Simulation summary

TaNbO5 in Pm; r2SCAN (remark: without LO-TO splitting); highest-frequency Γ mode without LO–TO splitting: 839 1/cm
Pb2ZrTiO6 in Pmm2; r2SCAN+rVV10 (remark: without LO-TO splitting); highest-frequency Γ mode without LO–TO splitting: 729 1/cm
AlTaO4 in Cmc21; revTPSS; calculated band-gap energy: 3.32 eV
ZrNBr, 2D sheet; PBEsol; average nearest-neighbour interatomic distance: 2.376 Å; thickness d from the bottommost to the topmost atom: 6.505 Å; unit-cell parameter a: 3.616 Å; ⟨d⟩ from the Br site to its 6 NNs: 3.020 Å
monoclinic MoTe2, [010] axis strained by +1%, remaining dimensions unchanged; rev-vdW-DF2; electronic density of states near the Fermi level (within about 0.4 eV): 0.385 states/eV per atom; elastic strain energy: 0.710 meV atom⁻¹; tension-positive uniaxial stress: 1.125 GPa
InGaTe2 in I4/mcm, [001] axis strained by +2.4%, remaining dimensions unchanged; PBE; elastic strain energy: 2.870 meV atom⁻¹; tension-positive uniaxial stress: 1.328 GPa
Ge5SiN8 in Pm, (100) plane strained biaxially by +1%; PET-OMAD-S (machine-learned potential); volume per atom: 12.2 Å3/atom
WMo in I41/amd; WC; electronic density of states near the Fermi level (within about 0.4 eV): 0.577 states/eV per atom
Ge2VSbS5 in P3m1; HSE03; maximum site-projected spin moment: 1.970 μ_B
SrAlSn in P-6m2, constrained to the SrAlGe lattice; PBEsol; electronic density of states near the Fermi level (within about 0.2 eV): 0.387 states/eV per atom; average Fermi velocity: 6.197 10⁵ m/s
FeCo2 in P-3m1; PET-OMat-S (machine-learned potential); ΔH_f: 0.04 eV atom⁻¹
Pb2SnTiO6 in Fm-3m; LDA; conduction-band effective mass: 0.27 m0